Simulation summary

Q: What does optB88-vdW//rev-vdW-DF2 give for the elementary step Si3H8(ads) + Cl(ads) → SiH3SiH2SiH2(ads) + HCl(ads) on Si-terminated Mo3Si(110) at a precoverage of 8.9 Cl nm⁻² (1.35 nm² cell) (remark: the same calculation in rev-vdW-DF2 missed its lab check on clean surfaces' barriers; the surface itself rearranges; the layer rearranges into a higher form than its reference, and a lower one may exist; an adsorbed state may be short-lived; the barrier may be too high, as the path starts above the reactants' lowest state)?
A: The reverse activation energy relative to the separately adsorbed products is 3.51 eV.

Task: estimate the RPBE//rev-vdW-DF2 result for the reaction Ru(Me-amd)2(CO)2* → Ru(CH3NC(CH3)NCH2)(Me-amd)(CO)2* + H* on Ru(0001) precovered with 12.6 Si per nm² (1.59 nm² cell, Me-amd: N,N'-dimethylacetamidinate) (remark: the surface itself rearranges; the layer rearranges into a higher form than its reference, and a lower one may exist; an adsorbed state may be short-lived; the layer has a lower arrangement that the search missed; the search may have missed a lower arrangement of the layer).
Answer: reverse activation energy relative to the separately adsorbed products 0.88 eV

Task: estimate the r2SCAN+rVV10//rev-vdW-DF2 result for SiH4(ads) → SiH3(ads) + H(ads) on acetylacetonate-covered Mo(321) (1.8 ligands/nm²) (1.67 nm² cell, acac: acetylacetonate) (remark: the same calculation in rev-vdW-DF2 missed its lab check on clean surfaces' barriers; the layer has a lower arrangement that the search missed).
Answer: reverse activation energy relative to the separately adsorbed products 2.07 eV and Ea,app (from the gas-phase reactant) -1.93 eV

Task: estimate the rev-vdW-DF2 result for the reaction SiH3CH3* → CH3* + SiH3* on Ni-terminated δ-Ni2Si(100) (axes b < a < c) precovered with 2.9 PF3 per nm² (1.05 nm² cell) (remark: this method missed its lab check on clean surfaces' barriers; the layer rearranges into a higher form than its reference, and a lower one may exist; the barrier may be too high, as the path starts above the reactants' lowest state).
Answer: reverse activation energy relative to the separately adsorbed products 1.30 eV